DFT results

[LAK] Na3P in Fm-3m: magnetization M = 0.00 Bohr magnetons per atom
[PBE] TmBr3 in R-3: E_form = -1.91 eV/atom; vs measured: formation enthalpy = -849 kJ/mol, or -2.2 eV/atom (298.15 K)
[PBE with independent particles and HSE06's gap, where absorption reaches 1 per μm] NaTbS2 in R-3m, gap: HSE06, wavelength: 589, thickness: 500 (remark: by direct transitions alone, 0.87 eV above the indirect gap): photon energy at which the absorption coefficient reaches 1 μm⁻¹ = 3.92 eV
[r2SCAN] ScNi2Si in Fm-3m: magnetization M = 0.00 Bohr magnetons per atom